- interstitial Cl in non-crystalline InGaZnO4, charge -1, as a chloride ion, with Cl bonded to Zn at 2.42 Å, Zn at 2.45 Å: r2SCAN meta-GGA (remark: a learned potential made the glass) highest harmonic wavenumber of the defect's atoms, with the host held 261 cm-1, Bader charge of that Cl -0.69 e